SrMg2Ag (No. 63)
functional: PET-OMat, on slabs that it relaxed and DFT didn't
average surface energy of the equilibrium crystal shape from slabs relaxed only with a machine-learning potential: 0.55 J m-2
Wulff area fraction of the predominant crystal form, from slabs optimized solely with a machine-learned interatomic potential: 29 %
Wulff shape flatness (slabs relaxed with an MLIP only): 1.2
elongation of the equilibrium crystal shape from slabs relaxed only with a machine-learning interatomic potential: 1.02
Wulff shape sphericity from slabs relaxed only with a machine-learned potential: 0.95

Zn4Ga4Mo3O16 (P63mc)
functional: an independent-particle absorption spectrum (r2SCAN, shifted to HSE06's gap)
birefringence value (Δn) at λ = 589 nm: 0.327
refractive index at 589 nm: 2.40
theoretical absorption onset relative to the band gap: 0.01 eV

CaPtP (P-6m2)
functional: r2SCAN+rVV10, from the optical spectrum
free-carrier plasma frequency ω_p: 5.48 eV

Lu2SbHO2 (No. 42)
functional: hybrid DFT (HSE06)
theoretical band-gap energy: 0.00 eV

NaMgBi (P4/nmm)
functional: r2SCAN+rVV10
volume: 28.4 Å³/atom

Rb8CdBr10F40 (I422)
functional: r2SCAN+rVV10
ρ_calc: 3.63 g cm⁻³
decomposition energy (negative if stable): 16 meV per atom
cohesive energy (E_coh): 2.68 eV per atom

BaSn4Te5 (No. 87)
functional: r2SCAN+rVV10
ρ_calc: 6.06 g cm⁻³
decomposition energy (negative if stable): 51 meV per atom
cohesive energy (E_coh): 3.46 eV per atom

RbAu (No. 221)
functional: r2SCAN+rVV10
ρ_calc: 7.17 g cm⁻³
decomposition energy (negative if stable): 20 meV per atom
cohesive energy (E_coh): 2.56 eV per atom
lab value: density = 6.78 g/cm³ (CsCl type)

Sr4SbBr5 (No. 71)
functional: hybrid DFT (HSE06)
theoretical band-gap energy: 2.07 eV

BaPtBi (No. 198), wavelength: 633, thickness: 10
functional: DFT (PBEsol)
average 700–1350 nm optical absorption per particle volume for a small spherical nanoparticle in water: 6.6 μm² per μm³
imaginary part of the interband dielectric function averaged over 800–2500 nm: 22.4

Cd7In2Te10 (No. 5)
functional: r2SCAN+rVV10
volume: 34.8 Å³/atom

DyMg4CuAg4 (P4mm)
functional: DFT (PBEsol)
mean linear thermal expansion coefficient at 300 K (full QHA, PBEsol): 23.3 10⁻⁶/K
fraction of the positive thermal expansion canceled by negative-Grüneisen modes at 300 K (PBEsol): 0.0 %
mismatch of mean α_L(300 K) with 21 × 10⁻⁶ K⁻¹ (DFT-PBEsol): 0.5 10⁻⁶/K